SnBeS2 (space group Cm, #8), atomically thin sheet, 1 monolayer
functional: PBE+D3(BJ)
mean distance to the nearest neighbour: 2.219 Å
height between the outermost atoms: 2.899 Å
lattice constant a: 3.574 Å
lattice constant b: 9.676 Å

Al3As2Sb(010) surface (space group Imm2, #44), slab thickness = 18.8 Å
functional: PBE
mean distance to the nearest neighbour: 2.511 Å
distance between the film's outermost nuclei: 17.16 Å
shortest distance between two atoms: 2.472 Å

CrSn2(0001) surface (space group P6_222, #180), slab thickness = 5.0 Å
functional: PBEsol
mean distance to the nearest neighbour: 2.809 Å
distance between the film's outermost nuclei: 2.769 Å
shortest distance between two atoms: 2.809 Å

CdIn3(0001) surface (space group P6_3/mmc, #194), slab thickness = 10.8 Å
functional: PBE
mean distance to the nearest neighbour: 3.292 Å
distance between the film's outermost nuclei: 8.211 Å
shortest distance between two atoms: 3.266 Å

WMo(100) surface (space group Cmmm, #65), slab thickness = 6.4 Å
functional: PBE
mean distance to the nearest neighbour: 2.608 Å
distance between the film's outermost nuclei: 4.442 Å
shortest distance between two atoms: 2.602 Å

TiW2(001) surface (space group Fmmm, #69), slab thickness = 6.7 Å
functional: PBEsol
mean distance to the nearest neighbour: 2.678 Å
distance between the film's outermost nuclei: 4.340 Å
shortest distance between two atoms: 2.678 Å

Bi2SSeTe (space group R3m), sheet, 2 layers
functional: PBE+D3(BJ)
mean distance to the nearest neighbour: 2.941 Å
height between the outermost atoms: 16.55 Å
mean spacing of the layers: 9.609 Å

fluorite-type AuIn2(110) surface, slab thickness = 6.9 Å
functional: PBEsol
mean distance to the nearest neighbour: 2.818 Å
distance between the film's outermost nuclei: 4.846 Å
shortest distance between two atoms: 2.791 Å

gamma titanium aluminide(110) surface, slab thickness = 8.0 Å
functional: PBE
mean distance to the nearest neighbour: 2.787 Å
distance between the film's outermost nuclei: 5.963 Å
shortest distance between two atoms: 2.783 Å

InBi (indium bismuthide) (space group P4/nmm, #129), (100) slab, slab thickness = 4.9 Å
functional: PBEsol
mean distance to the nearest neighbour: 3.162 Å
distance between the film's outermost nuclei: 2.637 Å
shortest distance between two atoms: 3.162 Å

CuPt-ordered Ga2AsSb(11-20) surface, slab thickness = 8.3 Å
functional: PBEsol
mean distance to the nearest neighbour: 2.493 Å
distance between the film's outermost nuclei: 7.195 Å
shortest distance between two atoms: 2.436 Å

IrCoGeSi, (100) surface slab, approximately 14 Å thick, indexed in the ordered unit cell, with Ta on the outermost Ge sites
functional: PBE
mean distance to the nearest neighbour: 2.393 Å
height between the outermost atoms: 12.66 Å
distance from a replaced site to the nearest atom of the rest of the film: 2.420 Å

α-cristobalite germanium dioxide(100) surface (space group P4_12_12, #92), slab thickness = 10.0 Å
functional: PBEsol
mean distance to the nearest neighbour: 1.754 Å
distance between the film's outermost nuclei: 7.199 Å
shortest distance between two atoms: 1.738 Å

Ca2SnO4 (calcium orthostannate) (space group Pbam, #55), (010) slab, slab thickness = 4.8 Å
functional: PBEsol
mean distance to the nearest neighbour: 2.098 Å
distance between the film's outermost nuclei: 3.519 Å
shortest distance between two atoms: 2.033 Å

GeSi2N4 (space group P21/m), (010) surface, 6.0 Å film
functional: PBE
mean distance to the nearest neighbour: 1.698 Å
distance between the film's outermost nuclei: 4.970 Å
shortest distance between two atoms: 1.616 Å

Ga2O3 (space group R-3), (11-20) surface, 10.2 Å film
functional: PBE
mean distance to the nearest neighbour: 1.855 Å
distance between the film's outermost nuclei: 10.30 Å
shortest distance between two atoms: 1.787 Å

Ni2InSb (space group Pmn21), (100) surface, 7.6 Å film
functional: PBE
mean distance to the nearest neighbour: 2.527 Å
distance between the film's outermost nuclei: 6.212 Å
shortest distance between two atoms: 2.454 Å

PdNi5(100) surface (space group C2/m, #12), slab thickness = 12.4 Å
functional: PBE
mean distance to the nearest neighbour: 2.493 Å
distance between the film's outermost nuclei: 10.44 Å
shortest distance between two atoms: 2.445 Å

AgCd (space group P-6m2), (11-20) surface, 9.0 Å film
functional: PBEsol
mean distance to the nearest neighbour: 2.825 Å
distance between the film's outermost nuclei: 7.485 Å
shortest distance between two atoms: 2.793 Å

SnGeBi4S8 (space group C2/m, #12), atomically thin sheet, 1 monolayer
functional: rVV10
mean distance to the nearest neighbour: 2.776 Å
height between the outermost atoms: 10.04 Å
lattice constant a: 4.057 Å
lattice constant b: 7.044 Å

Ge3N4 (germanium nitride), (0001) surface slab, ≈8 Å thick, N → P substitution at the outermost N sites
functional: PBE
mean distance to the nearest neighbour: 1.840 Å
height between the outermost atoms: 8.661 Å
distance from a replaced site to the nearest atom of the rest of the film: 2.362 Å

ZrRuNiSi2(100) surface (space group I-4m2, #119), slab thickness = 3.8 Å
functional: PBE
mean distance to the nearest neighbour: 2.332 Å
distance between the film's outermost nuclei: 3.266 Å
shortest distance between two atoms: 2.231 Å

PdWO4 (space group Cmmm, #65), atomically thin sheet, 2-layer-thick film
functional: rev-vdW-DF2
mean distance to the nearest neighbour: 1.949 Å
height between the outermost atoms: 6.616 Å
mean spacing of the layers: 4.105 Å

CdCl2 (cadmium chloride) (space group R-3m, #166), atomically thin sheet, 3-layer-thick film
functional: r2SCAN+D3(BJ)
mean distance to the nearest neighbour: 2.643 Å
height between the outermost atoms: 14.59 Å
mean spacing of the layers: 5.849 Å

Ag (silver), (11-20) surface slab, ≈7 Å thick, Ag → In substitution at the outermost Ag sites
functional: PBE
mean distance to the nearest neighbour: 2.935 Å
height between the outermost atoms: 6.314 Å
distance from a replaced site to the nearest atom of the rest of the film: 2.952 Å

epsilon-lutetium sulfide(0001) surface, slab thickness = 12.0 Å
functional: PBEsol
mean distance to the nearest neighbour: 2.597 Å
distance between the film's outermost nuclei: 9.169 Å
shortest distance between two atoms: 2.538 Å

wolframite-type InVO4 (space group P2/c), (010) surface, 11.5 Å film
functional: PBE
mean distance to the nearest neighbour: 1.821 Å
distance between the film's outermost nuclei: 10.15 Å
shortest distance between two atoms: 1.714 Å

GaTe (space group R3m), sheet, 3 layers
functional: r2SCAN+D3(BJ)
mean distance to the nearest neighbour: 2.546 Å
height between the outermost atoms: 21.90 Å
mean spacing of the layers: 8.477 Å

Nb2AlC MAX phase (space group P63/mmc), (10-10) surface, 8.1 Å film
functional: PBE
mean distance to the nearest neighbour: 2.297 Å
distance between the film's outermost nuclei: 6.945 Å
shortest distance between two atoms: 2.138 Å

In2PAs(11-20) surface (space group P3m1, #156), slab thickness = 4.2 Å
functional: PBEsol
mean distance to the nearest neighbour: 2.510 Å
distance between the film's outermost nuclei: 2.783 Å
shortest distance between two atoms: 2.481 Å

L21 Co2MnSi(110) surface, slab thickness = 5.8 Å
functional: LDA
mean distance to the nearest neighbour: 2.329 Å
distance between the film's outermost nuclei: 4.055 Å
shortest distance between two atoms: 2.260 Å

ThRhSi3 (space group I4mm), (100) surface, 6.4 Å film
functional: r2SCAN
mean distance to the nearest neighbour: 2.502 Å
distance between the film's outermost nuclei: 4.409 Å
shortest distance between two atoms: 2.261 Å